First-principles data

1. gas-phase ion-pair formation e⁻ + ZnMe(Me-amd) → Zn(Me-amd)⁺ + CH3⁻ + e⁻, Me-amd: N,N'-dimethylacetamidinato: PBE0-D3(BJ)//ωB97X-D3(BJ) (remark: not checked against measurements) thermodynamic energy threshold E_thr at 0 K 9.69 eV